{"formula": "substitutional gallium on an niobium site in a-NbN", "case": "mean over sites", "xc": "RPBE on r²SCAN geometries", "remark": "not checked against measurements; a learned potential made the glass; some hops end in hardly any well; only 2 sites gave a value; sites were chosen for an easy hop of the host's atom", "hopping barrier to a neighbouring vacant Nb site [eV]": 0.30}